crystal  space group  system  functional  remark  surface energy γ [J/m²]  experiment
Ta2MoGa  P4/mmm  (110) surface, 4.7 Å film  r2SCAN meta-GGA  -  2.06  -
KCuH2  C2/m  (110) surface, 8.3 Å film  HISS  doubtful: it includes the strain energy of another functional's geometry  0.37  -
tetragonal TiHfCN  P4/mmm, no. 123  (1 1 0) face, thickness t = 11.0 Å  r2SCAN meta-GGA  -  1.64  -
orthorhombic Ti₆O  Cmmm, no. 65  (0 1 0) face, thickness t = 8.1 Å  vdW-DF-cx  doubtful: it includes the strain energy of another functional's geometry  3.03  -
orthorhombic InI₂  Pnna, no. 52  (0 0 1) face, thickness t = 5.5 Å  AM05  doubtful: it includes the strain energy of another functional's geometry  0.01  -
monoclinic CoPt₂Ni₃  Cm, no. 8  (0 1 0) face, thickness t = 3.9 Å  MACE-MPA-0 (machine-learned potential)  -  2.06  -
tetragonal Li₂O  P4₂/mnm, no. 136  (0 0 1) face, thickness t = 9.2 Å  PET-OMAD-S (machine-learned potential)  -  1.24  -
Ru2AlSi  P4/mmm  (110) surface, 4.1 Å film  rVV10  doubtful: it includes the strain energy of another functional's geometry  2.30  -
hexagonal BaTlSb  P6₃mc, no. 186  (10-10) face, thickness t = 16.7 Å  HSE06 hybrid DFT  doubtful: it includes the strain energy of another functional's geometry  0.64  -
orthorhombic Mg₈Ag₂In  Imm2, no. 44  (0 1 0) face, thickness t = 7.1 Å  r2SCAN meta-GGA  -  0.79  -
tetragonal ordered Hf₀.₅Ti₁.₅P  I4mm, no. 107  (1 0 0) face, thickness t = 3.6 Å  SCAN+rVV10  doubtful: it includes the strain energy of another functional's geometry  2.27  -
tetragonal ZrTa₂Fe₃  P4/mmm, no. 123  (1 1 0) face, thickness t = 8.6 Å  DFT (PBEsol)  -  2.37  -
Nb2CuCS2  P3m1  (11-20) surface, 10.0 Å film  HSEsol  doubtful: it includes the strain energy of another functional's geometry  1.65  -
hexagonal CaYRh₄Sn₂  P-6m2, no. 187  (11-20) face, thickness t = 11.1 Å  r2SCAN meta-GGA  -  1.33  -
MgPd7Sb2As2  C2/m  (100) surface, 8.1 Å film  r2SCAN meta-GGA  -  0.93  -
tetragonal CuGaAl  P4/nmm, no. 129  (1 0 1) face, thickness t = 9.9 Å  AM05  doubtful: it includes the strain energy of another functional's geometry  1.36  -
tetragonal CaPd₄P₂  P4₂/mnm, no. 136  (0 0 1) face, thickness t = 5.5 Å  rev-vdW-DF2  doubtful: it includes the strain energy of another functional's geometry  1.41  -
face-centered cubic Ag  -  (3 1 1) face, thickness t = 12.2 Å  PET-OMat-S (machine-learned potential)  -  0.83  Ag (Fm-3m): mean surface energy = 1.14 J/m²
orthorhombic Sr₂AgGa  Amm2, no. 38  (0 1 0) face, thickness t = 9.1 Å  BLYP  doubtful: it includes the strain energy of another functional's geometry  0.58  -
ScPtGaAl  Cmc21  (010) surface, 9.7 Å film  DFT (PBEsol)  -  1.56  -
ScZrBi  P4/nmm  (001) surface, 7.9 Å film  SCAN+rVV10  doubtful: it includes the strain energy of another functional's geometry  0.90  -
Mn2Ge  I4/mmm  (100) surface, 8.8 Å film  DFT (PBEsol)  -  1.92  -
trigonal Ga₄NP₂Sb  P3m1, no. 156  (11-20) face, thickness t = 7.6 Å  r²SCAN+D3(BJ)-ATM  -  0.31  -
BaZn2Bi2  I4/mmm  (100) surface, 7.5 Å film  BLYP  -  0.31  -